formula; case; theory; energy relative to the unstrained cell [meV/atom]; mean in-plane stress, positive in tension [GPa]
orthorhombic WSnO4; (001) in-plane biaxial strain of +0.5%; PET-OMat-S (machine-learned potential); 0.374; 0.834